Simulation summary

- Sr2PdO3 (space group Immm), ε_[001] = +2%, uniaxial: PBEsol lowest optical phonon frequency at Γ (imaginary shown as negative) -167.5 cm-1
- NiAs-type NiTe (space group P63/mmc), -3% uniaxial strain along [0001], other dimensions held: LDA lowest optical phonon frequency at Γ (imaginary shown as negative) 104.8 cm-1